First-principles data

Calculations on HfNi2Si2 (space group I4/mmm) (-1% uniaxial strain along [001]) with DFT (PBEsol) yield an average DOS within approximately ±0.2 eV of the Fermi level of 0.509 states/eV per atom, an orientationally averaged unscreened plasma frequency of 5.438 eV, a basal-plane Drude plasma energy ħω_p of 4.794 eV, a Drude plasma frequency for light polarized along c of 6.539 eV, an orientationally averaged ρλ figure of merit of 9.589 10⁻¹⁶ Ω m² and an ab-plane ρ × λ of 11.48 10⁻¹⁶ Ω m².